Calculated properties

With r2SCAN+rVV10, we obtain for the reaction Hf(NEtMe)4 → C12H31HfN4* + H* (by C-H scission, on the surface's metal atoms; Hf(NEtMe)4 = tetrakis(ethylmethylamido)hafnium) on Ru(0001) + (2×2)-O_hcp at θ = 1/4 (A = 1.01 nm² per cell) (remark: crowded by its periodic images) a Bader charge of the reacting Ru atom at the transition state of 0.03 e, a Bader charge of the reacting C atom at the transition state of 0.65 e and a Bader charge of the reacting H atom at the transition state of -0.18 e.